{"formula": "cubic TiCoPtAl", "sg": "F-43m", "xc": "BLYP", "formation energy per atom [eV/atom]": -0.8}
{"formula": "trigonal Sn3Zn3Se5Te", "sg": "P3m1", "xc": "SCAN", "formation energy per atom [eV/atom]": -0.4}
{"formula": "tetragonal CaCo2Ga2", "sg": "I4/mmm", "xc": "DFT (LDA)", "computed band gap Eg [eV]": 0.0}
{"formula": "tetragonal Ba2Cu2MnO2Se2", "sg": "I4/mmm", "xc": "DFT-PBEsol", "remark": "without LO-TO splitting", "top zone-centre optical mode [cm⁻¹]": 412}
{"formula": "hexagonal ScCo2C", "sg": "P6_222", "case": "at 5 GPa", "xc": "DFT (LDA)", "DOS near EF (about ±0.4 eV) [states/eV per atom]": 0.867}
{"formula": "Sc3IrRhGa", "sg": "I4/mmm", "xc": "PET-MAD-S 1.6 (machine-learned potential)", "elastic stiffness coefficient c44 [GPa]": 63.27, "polycrystalline Poisson's ratio ν (Hill average)": 0.334, "vL (polycrystal) [km/s]": 4.699, "transverse sound velocity vt of the polycrystalline aggregate [km/s]": 2.348, "elastic Debye temperature θD [K]": 303.4}
{"formula": "C6Cl8O4", "sg": "P-1", "case": "at 3 GPa", "xc": "HSE06+D3", "average volume per atom [Å³ per atom]": 16}
{"formula": "tetragonal InGa2", "sg": "I4/mmm", "xc": "r2SCAN+SOC", "average volume per atom [Å³ per atom]": 21}
{"formula": "triclinic C16H22Br6F2N2Pb", "sg": "P-1", "xc": "HSE06+D3", "remark": "doubtful: two programs disagree under rVV10", "me* [m₀]": 2.45}
{"formula": "SbSBr", "sg": "P3m1", "xc": "rev-vdW-DF2", "computed band gap Eg [eV]": 1.2, "experiment": "SbSBr (Pnma): band gap = 2.2 eV (single crystal, photoconductivity spectrum)"}
{"formula": "tetragonal B4N2AsSb", "sg": "P-4m2", "xc": "DFT-PBEsol", "formation energy per atom [eV/atom]": 0.3}
{"formula": "CoNiIr", "sg": "P3m1", "xc": "SevenNet-0 (machine-learned potential)", "elastic stiffness coefficient c44 [GPa]": 64.86, "polycrystalline Poisson's ratio ν (Hill average)": 0.372, "vL (polycrystal) [km/s]": 5.144, "transverse sound velocity vt of the polycrystalline aggregate [km/s]": 2.319, "elastic Debye temperature θD [K]": 336.4}
{"formula": "monoclinic ordered Zr0.5Ti0.5O2", "sg": "P2_1", "xc": "DFT-PBEsol", "average volume per atom [Å³ per atom]": 10}
{"formula": "trigonal Co5Ge", "sg": "P-3m1", "xc": "DFT (LDA)", "magnetic moment [μ_B/atom]": 1.1}
{"formula": "monoclinic Sr2Mn2CP2", "sg": "C2/m", "xc": "MS-B86bl", "remark": "doubtful: it includes the strain energy of another functional's geometry", "formation energy per atom [eV/atom]": -0.5}
{"formula": "monoclinic AuSnBi", "sg": "Cm", "xc": "RPA@r2SCAN", "remark": "doubtful: it includes the strain energy of another functional's geometry", "formation energy per atom [eV/atom]": 0.0}
{"formula": "Au3Sc3S3Te2Se", "sg": "Cm", "case": "on the lattice of Au3In3S3Te2Se", "xc": "DFT-PBEsol", "computed band gap Eg [eV]": 0.0}
{"formula": "TiRuPd2Si5", "sg": "P3m1", "xc": "PET-OMat-S (machine-learned potential)", "average volume per atom [Å³ per atom]": 16}
{"formula": "triclinic Y3GaSe4S2", "sg": "P1", "case": "(001)-plane biaxial strain: +1.2%", "xc": "AK13", "computed smallest direct gap [eV]": 2.589}
{"formula": "cubic BaSrTiRuO6", "sg": "F-43m", "case": "ε_[111] = +1.5%, uniaxial", "xc": "r2SCAN+D3(BJ)", "magnetic moment [μ_B/atom]": 0.2}
{"formula": "tetragonal Pb2LiCuS2F2", "sg": "P-4m2", "case": "(001)-plane biaxial strain: -2.4%", "xc": "DFT-HSE06", "computed smallest direct gap [eV]": 2.341, "harmonic average of the effective mass of holes over crystal directions [m₀]": 0.834, "E_strain [meV/atom]": 7.491, "mean in-plane normal stress in the tension-positive convention [GPa]": -2.591}
{"formula": "trigonal MoFeGaC", "sg": "P-3m1", "xc": "HISS", "remark": "doubtful", "average volume per atom [Å³ per atom]": 12}
{"formula": "rhombohedral V3Cr3Ge2", "sg": "R32", "xc": "PET-OMat-S (machine-learned potential)", "isotropic shear modulus μ (Hill approximation) [GPa]": 106.9, "VRH-averaged elastic modulus E [GPa]": 272.8, "elastic stiffness coefficient c11 [GPa]": 344.7, "elastic stiffness coefficient c12 [GPa]": 132.1, "elastic stiffness coefficient c13 [GPa]": 130.4, "elastic stiffness coefficient c33 [GPa]": 348.2}
{"formula": "tetragonal TiNb4", "sg": "I4/m", "xc": "PET-MAD-S 1.6 (machine-learned potential)", "lowest optical-branch frequency at the BZ center (negative for an imaginary mode) [cm⁻¹]": 123.1}